First-principles data

We ran scalar-relativistic LDA on a neutral La atom interacting with a neutral Hf atom in vacuum (lowest electronic state found, classical scattering by the repulsive part of the potential, by centre-of-mass energy) (remark: not checked against measurements) and found that its momentum-transfer cross section (at 100 eV) is 5.52 Å², its momentum-transfer cross section (at 300 eV) is 3.63 Å², its momentum-transfer cross section (at 1000 eV) is 2.11 Å² and its momentum-transfer cross section (at 3000 eV) is 1.20 Å². We ran scalar-relativistic LDA on a neutral La atom interacting with a neutral Bi atom in vacuum (lowest electronic state found, classical scattering by the repulsive part of the potential, by centre-of-mass energy) (remark: not checked against measurements) and found that its momentum-transfer cross section (at 100 eV) is 6.57 Å², its momentum-transfer cross section (at 300 eV) is 4.16 Å², its momentum-transfer cross section (at 1000 eV) is 2.38 Å² and its momentum-transfer cross section (at 3000 eV) is 1.33 Å².